Computed values

PBEsol gives rhombohedral Ti-Mo-Co compound Ti₃Mo₃Co₇ [R3m] a lattice parameter a of 4.684 Å and a cell length c of 25.22 Å. PBE gives Ga3AlPSb3 [Cm] a lattice parameter a of 14.15 Å, a b-axis length of 4.279 Å, a cell length c of 7.395 Å and a lattice angle β of the conventional cell of 100.0 °. PBEsol predicts that Cd substituting for Ga in In2GaAlAs4 [R3m] (1 in 4) has a lattice parameter a of 4.164 Å, a cell length c of 41.06 Å, an average distance from the impurity site to the 4 nearest atoms of 2.594 Å and a volume change per atom of 0.889 %. PBE gives monoclinic Ag-Al compound AgAl₃ [C2/m] a lattice parameter a of 9.532 Å, a b-axis length of 2.959 Å and a cell length c of 4.838 Å. PBE+D3(BJ) predicts that Ge substituting for Al in AlBNP [P3m1] (1 in 9) has a lattice parameter a of 3.161 Å, a cell length c of 6.381 Å, an average distance from the impurity site to the 3 nearest atoms of 1.812 Å and a volume change per atom of -1.339 %. PBE predicts that Ag on the Pd site in cubic platinum palladium silicide (PtPdSi) [F4̄3m] (1 out of 8) has a lattice parameter a of 5.750 Å, an average distance from the impurity site to the 4 nearest atoms of 2.548 Å and a volume change per atom of 1.014 %. PBEsol gives Hf on the Zr site in hexagonal zirconium tantalum aluminum carbide (ZrTaAlC) [P6̄m2] (25% Hf doping) a lattice parameter a of 3.153 Å, a cell length c of 14.21 Å, an average distance from the impurity site to the 3 nearest atoms of 2.233 Å and a volume change per atom of -0.567 %. PBE+D3(BJ) predicts that P substituting for Te (site 3 of 6) in Bi3SbTe6 [Cm] (1 in 18) has a lattice parameter a of 7.493 Å, a b-axis length of 4.307 Å, a cell length c of 20.24 Å, an average distance from the impurity site to the 3 nearest atoms of 2.739 Å and a volume change per atom of -2.173 %. PBE gives tetragonal In-Ga-Bi compound InGaBi₂ [P4₂/nmc] a lattice parameter a of 4.857 Å, a cell length c of 9.868 Å, a crystallographic density D_x of 8.595 g/cm³, an average distance from each atom to its closest neighbor of 3.096 Å and a shortest interatomic distance d_min of 3.096 Å. PBEsol predicts that C on the N site (next to 4 Si) in rhombohedral GeSi₅N₈ [R3̄m] (1 out of 16) has a lattice parameter a of 5.529 Å, a cell length c of 13.75 Å, an average distance from the impurity site to the 4 nearest atoms of 1.931 Å and a volume change per atom of 1.086 %. r2SCAN gives cubic molybdenum silicide (MoSi) [P2₁3] a lattice parameter a of 4.860 Å. PBE+D3(BJ) gives trigonal Sn₂S₃Se [P3m1] a lattice parameter a of 3.709 Å and a cell length c of 23.51 Å.